* trigonal ZrSSe (P-3m1): PBE+D3(BJ) cell volume per atom 22.4 Å³/atom
* tantalum digermanide, (0001) film, about 9 Å thick, with aluminum in place of the outermost germanium: PBE density of states within about 0.2 eV of the Fermi energy 0.629 states/eV per atom
* orthorhombic Mo3WSi8 (molybdenum tungsten silicide) (Immm): r²SCAN+rVV10 theoretical bandgap 0.00 eV
* niobium diselenide, sheet, at an in-plane biaxial strain of +0.5%: WC density of states within about 0.4 eV of the Fermi energy 0.711 states/eV per atom
* rhombohedral CSi3 (R3m), (11-20) slab, slab thickness = 6.6 Å: LDA density of states within about 0.2 eV of the Fermi energy 0.332 states/eV per atom
* cubic barium zirconate (Pm-3m), N dopant on an O site, with 16.7% nitrogen: rev-vdW-DF2 (remark: doubtful: the cell's symmetry or starting geometry may have kept it from a lower structure) theoretical energy gap between occupied and unoccupied states 0.000 eV
* Sr2Pb2O3S (Fmm2), neutral O vacancy (site 1 of 2), 32-atom cell, from the pure elements: LDA (remark: doubtful: it includes the strain energy of another functional's geometry) E_form 3.49 eV
* cubic Ca6N2SbAs (Fm-3m): PBEsol theoretical bandgap 0.51 eV